DFT results

Task: estimate the r2SCAN result for SiGe(001) contacted by Re₃B.
Answer: interface energy per unit area 1.33 J m-2

Q: What does r2SCAN+rVV10 give for NiSi₂(110) (Fm-3m)/AlGaN₂(100) (Pmc2₁) [wurtzite (11-20)]?
A: The shortest film–substrate distance is 1.81 Å and the dipole potential step across the interface is 0.70 eV.

Task: estimate the r2SCAN+rVV10 with HSE06 band edges result for the Pt(100)/single-layer SnSe₂ junction (remark: the sheet didn't stay whole; this method failed a lab check: a barrier's change between two contacts, against spectra).
Answer: electron barrier height 0.205 eV and hole barrier height 1.23 eV

Q: What does r2SCAN give for AuSn on Ge(111)?
A: The interface energy per unit area is 0.54 J m-2.

Task: estimate the HSE06 + spin-orbit coupling result for an InP/InₓAl₁₋ₓP (x = 0.875) heterostructure grown on InP(001).
Answer: conduction band discontinuity ΔE_c (positive if higher in In₀.₈₇₅Al₀.₁₂₅P) 0.167 eV, valence band discontinuity ΔE_v (positive if higher in InP) 0.021 eV, calculated bandgap of InP 1.384 eV and calculated bandgap of In₀.₈₇₅Al₀.₁₂₅P 1.573 eV

Task: estimate the r2SCAN+rVV10 with HSE06 band edges result for NdN(100) (Fm-3m) on top of Sr₃Sn₂O₇(100) (Cmcm) (remark: 4f levels left out).
Answer: valence band discontinuity ΔE_v (positive if higher in NdN) 2.67 eV and conduction band discontinuity ΔE_c (positive if higher in NdN) -0.96 eV

Q: What does r2SCAN with HSE06 band edges give for 6H-SiC(000-1) contacted by Zr₆FeAl₂ (remark: this method failed its lab check)?
A: The electron barrier height is 1.94 eV and the hole barrier height is 0.97 eV.

Task: estimate the r2SCAN+rVV10 result for BaPd(010) (Cmcm)/CdTe(110) (F-43m) (remark: this method failed a lab check: work of separation).
Answer: work of separation per unit area 1.18 J m-2

Q: What does r2SCAN+rVV10 give for TaSe₃(10-1) (P2₁/m)/LaSb₅O₁₂(10-11) (R-3m) (remark: this method failed a lab check: work of separation)?
A: The work of separation per unit area is 0.36 J m-2.

Q: What does r2SCAN+rVV10 give for ZrTe₅(010) (Cmcm)/MoP(10-11) (P-6m2)?
A: The work of separation per unit area is 0.87 J m-2, the shortest film–substrate distance is 2.64 Å and the V_CPD is 0.12 eV.

Task: estimate the r2SCAN+rVV10 result for Sr₃SiO(100) (Pnma)/SiO₂(100) (I-42d).
Answer: shortest film–substrate distance 2.30 Å

Q: What does HSE06 + spin-orbit coupling give for a GaSb/InₓGa₁₋ₓAs (x = 0.75) heterostructure grown on InAs(001)?
A: The conduction band discontinuity ΔE_c (positive if higher in In₀.₇₅Ga₀.₂₅As) is -0.894 eV, the valence band discontinuity ΔE_v (positive if higher in GaSb) is 0.509 eV, the calculated bandgap of GaSb is 0.610 eV and the calculated bandgap of In₀.₇₅Ga₀.₂₅As is 0.226 eV.